Within optB88-vdW//rev-vdW-DF2, the reaction Rh(C2H4)2(acac)* → Rh(C2H4)(acac)* + C2H4* on Rh(111) precovered with 1.3 acac per nm² (1.57 nm² cell, acac: acetylacetonate) (remark: the same calculation in rev-vdW-DF2 missed its lab check on clean surfaces' barriers; DFT didn't follow the whole path; the clean surface's value is doubtful; it binds differently on the clean surface) is found to have an ETS(covered) − ETS(clean), both relative to the gas phase of 0.26 eV.
Within DFT-PBEsol, S hopping between interstitial positions in cubic boron monoarsenide (F-43m) (path: the lowest for long-range travel, charge 0) (remark: an unconfirmed saddle; not checked against measurements) is found to have an activation barrier for hopping of 0.99 eV, an activation volume for migration (positive when the barrier increases with pressure) of 2.7 Å³, a dE_m/dε for in-plane biaxial strain, (001) plane (ε > 0 in tension, min. over orientations) of -49 meV/%, a rate of change of the diffusion barrier with equibiaxial tensile strain in the (001) plane, highest value over orientations of -7 meV/%, a min. dE_m/dε over orientations (uniaxial stress ∥ [110], tensile ε > 0) of -149 meV/% and a max. dE_m/dε over orientations (uniaxial stress ∥ [110], tensile ε > 0) of 142 meV/%.
the reaction [Ag(C2H4NO2)(H2O)3] ⇌ [Ag(C2H4NO2)(OH)]⁻ + 2 H2O + H⁺ in aqueous solution (ligand, in any protonation state: glycinate) was studied in ωB97M-V/SMD//B3LYP-D4 with no outer waters and a literature proton hydration energy (remark: this method missed its lab check; the method's mean absolute error on like measurements is 4.1 log units), where its acidity constant pK_a at 25 °C equals 9.2 and its standard reaction free energy ΔG° at 25 °C equals 52.4 kJ/mol.
an MFM capacitor at 0 V (ferroelectric: tetragonal P4mm KNbO3 (001), both electrodes: Fe (001)) (17 cation planes thick, ending in KO, bcc Fe strained to fit the film, abrupt single-domain model, planes counted from the interface that the polarization points away from) was studied in r2SCAN+rVV10 (remark: not checked against measurements), where its cation–anion polar displacement along the film normal in cation plane 1 equals 0.31 Å, its cation–anion polar displacement along the film normal in cation plane 2 equals 0.06 Å, its cation–anion polar displacement along the film normal in cation plane 3 equals 0.08 Å, its cation–anion polar displacement along the film normal in cation plane 4 equals 0.09 Å, its cation–anion polar displacement along the film normal in cation plane 5 equals 0.06 Å and its cation–anion polar displacement along the film normal in cation plane 6 equals 0.10 Å.
one additional O atom incorporated in an amorphous Ti35Si22N43 matrix (mean over cells, without zero-point energy) was studied in DFT (r2SCAN) (remark: not checked against measurements; a most stable site has a host atom moved to another place, and a lower one may have been missed; a site's energy may be too low, if the glass itself settled; a cell of the glass isn't fully settled; the settled glass's own saddles weren't calculated, which makes the barrier unsure; for H in metallic glasses such barriers are mostly above the measured ones; a learned potential made the glass), where its Ea,diff equals 2.42 eV.
The Ca-N pair (CaHf–NO) in monoclinic hafnium(IV) oxide (charge -2, spin 1/2, on the O site with 4 Hf at a mean 2.20 Å, about C1 symmetry, nucleus: Hf with 6 O at 2.08 to 2.24 Å and 1 N at 2.19 Å, 2.19 Å from the atom with the most spin) was studied in r2SCAN on HSE06 geometries (remark: the isotropic part lacks core polarization), where its isotropic hyperfine coupling constant of ¹⁷⁷Hf equals -23.1 MHz and its ¹⁷⁷Hf anisotropic hyperfine parameter b (A∥ = a + 2b) equals -1.06 MHz.
Within DFT (r2SCAN), the Hf-vacancy pair (HfSi–VO) in quartz (silicon(IV) oxide) (P3221) (charge +2) (remark: such values missed their lab check; an unsure alignment) is found to have an initial-state O 1s core-level shift ΔEB with respect to the perfect crystal for the atom at 3.1 Å from the defect centre of 1.75 eV, an initial-state Si 2p core-level shift ΔEB with respect to the perfect crystal for the atom at 3.5 Å from the defect centre of 1.25 eV, an initial-state Si 2p core-level shift ΔEB with respect to the perfect crystal for the atom at 3.9 Å from the defect centre of 1.30 eV, an initial-state Si 2p core-level shift ΔEB with respect to the perfect crystal for the atom at 4.3 Å from the defect centre of 1.35 eV, an initial-state O 1s core-level shift ΔEB with respect to the perfect crystal for the atom at 4.5 Å from the defect centre of 2.30 eV and an initial-state Si 2p core-level shift ΔEB with respect to the perfect crystal for the atom at 4.6 Å from the defect centre of 1.25 eV.
Within ωB97M-V/C-PCM//B3LYP-D4, H3PO4-promoted Si–N hydrolysis of the silicon nitride model cluster Si(NHSiH3)2(NH2)-NHSiH3 in water (3 further explicit waters, etchant at 1 mol/L, associative path) (remark: this method missed its lab check; another of the molecules may react from a side branch more easily; ωB97M-V's Si-N barriers are far below those from measured etch rates) is found to have a Gibbs free energy of activation ΔG‡ at 25 °C for the greatest climb from the reactants or any previously reached minimum of 43.2 kJ/mol and a log10 of the Eyring rate constant per bond (s⁻¹) at 25 °C and 1 M etchant of 5.2.